* Al4ScLa (space group Pmma, #51), periodic 2/2 multilayer: PBEsol calculated band-gap energy 0.00 eV